crystal	space group	system	theory	result
PtSe2	R-3m	at 0.5 GPa	HSE06+D3(BJ)	lowest optical phonon frequency at Γ (imaginary shown as negative) 192.6 1/cm
LaYO4	P1	+1.5% biaxial strain in the (010) plane	r2SCAN	lowest optical phonon frequency at Γ (imaginary shown as negative) 116.8 1/cm; mean clamped-ion dielectric constant 3.964; isotropically averaged refractive index n(λ → ∞) 1.991